WMoS3Te (P3m1), Sb substituting for W (next to 3 S and 3 Te), 1 in 6 | optB88-vdW (remark: doubtful) | net spin magnetization integrated over the cell: 0.000 μB | largest single-site spin moment (m_max): 0.000 μB
In3P2As (P3m1, No. 156), neutral As vacancy defect, 24-site supercell | PW91 (remark: doubtful: the moment doesn't fit the electron count, so bands are partly filled on this k-mesh) | net spin magnetization integrated over the cell: 0.530 μB | largest single-site spin moment (m_max): 0.101 μB
GaAl5P4Sb2 (P1, No. 1), neutral P vacancy defect (site 2 of 4), 24-site supercell | LDA (remark: doubtful: the moment doesn't fit the electron count, so bands are partly filled on this k-mesh) | net spin magnetization integrated over the cell: 0.778 μB | largest single-site spin moment (m_max): 0.256 μB
bismuth indium oxide (BiIn3O6) (R3, No. 146), Mo at the In position (site 1 of 3), substitution level 1/9 | GGA-PBE (remark: doubtful: the moment doesn't fit the electron count, so bands are partly filled on this k-mesh) | net spin magnetization integrated over the cell: 2.88 μB | largest single-site spin moment (m_max): 1.396 μB
MoWSe4 (P-3m1), Sb substituting for Mo, 25% Sb | PBE+D3(BJ) (remark: doubtful) | net spin magnetization integrated over the cell: 0.080 μB | largest single-site spin moment (m_max): 0.021 μB
MgMn2O4 (I41/a), N substituting for O, 12.5% N | mBJ (remark: not the ground state) | net spin magnetization integrated over the cell: 13 μB
MnPS3 (manganese thiophosphate) (C2/m, No. 12), neutral S on the P site, 30-site supercell | rev-vdW-DF2 | net spin magnetization integrated over the cell: 1 μB | largest single-site spin moment (m_max): 4.128 μB
cadmium zinc sulfide (Cd3ZnS4) (P-43m, No. 215), neutral Zn vacancy defect, 32-site supercell | GGA-PBEsol (remark: doubtful: the moment doesn't fit the electron count, so bands are partly filled on this k-mesh) | net spin magnetization integrated over the cell: 0.652 μB | largest single-site spin moment (m_max): 0.061 μB
barium tantalum oxide (Ba4Ta2O9) (P6_3/m, No. 176), neutral Ba vacancy defect (site 1 of 3), 30-site supercell | LDA | net spin magnetization integrated over the cell: 2 μB | largest single-site spin moment (m_max): 0.280 μB
Li2TiSiO5 (lithium titanosilicate) (P4/nmm, No. 129), Bi at the Ti position, substitution level 1/4 | LDA+U | net spin magnetization integrated over the cell: 0.960 μB | largest single-site spin moment (m_max): 0.200 μB
zirconium chromium nitride (ZrCr2N3) (Fmmm, No. 69), neutral C interstitial defect, 24-site supercell | HSEsol | net spin magnetization integrated over the cell: 1.111 μB | largest single-site spin moment (m_max): 2.253 μB
VSSe (P63mc), Cl substituting for S, 1 in 8 | LDA (remark: doubtful) | net spin magnetization integrated over the cell: 1.589 μB